Computed values

polar orthorhombic Pca2_1 phase of HfO2 with 12.5% of its cations replaced by La clustered on neighbouring sites and 3.12% of its O sites vacant for charge compensation, Hf28La4O62 cell at zero stress, most favorable ferroelectric switching path found without constraints in 32 formula units by LDA (remark: not checked against measurements; the polar phase is strongly distorted) -> switching barrier E_b 1.7 meV per formula unit
polar orthorhombic (Pca21) Hf0.25Zr0.75O2 with Sr on 3.12% of the cation sites and compensating vacancies on 1.56% of the O sites, stress-free, one quasi-random Zr24Hf7SrO63 cell, uniform polarization reversal with the polar and spacer layers swapping roles by LDA (remark: not checked against measurements) -> switching barrier E_b 47.2 meV per formula unit, energy of the switched state referenced to the as-built state, dopants staying on the same sites 21.6 meV per formula unit, ferroelectric polarization P_s along c, half of the total reversal 2P_s 51.5 μC/cm2